gas-phase ion-pair formation e⁻ + PEt → P⁻ + C2H5⁺ + e⁻ by r2SCAN-D4//ωB97X-D3(BJ) (remark: not checked against measurements) -> 0 K thermochemical threshold energy 10.03 eV